DFT results

With EAM (force field), we obtain for Zr2Al in I4/mcm (+3% uniaxial strain along [100]) a strain energy of 0.082 meV per atom and a uniaxial stress (tension positive) of -0.042 GPa.